Al2 Ta1 Zn1 (#123) | r2SCAN+D3(BJ)-ATM | density of states within about 0.4 eV of the Fermi level: 0.372 states/eV per atom
As3 Mo1 Nb1 (#12), Si-on-As substitution (next to 3 Mo and 1 Nb), 1 in 18 | HSE06 | density of states within about 0.4 eV of the Fermi level: 0.326 states/eV per atom
Fe1 N2 (#58) | r2SCAN+SOC | density of states within about 0.4 eV of the Fermi level: 0.729 states/eV per atom | largest spin moment on one atom: 0.000 μB
Ag4 Pt8 S1 Se15 (#6) | GFN1-xTB (tight binding) | density of states within about 0.4 eV of the Fermi level: 0.491 states/eV per atom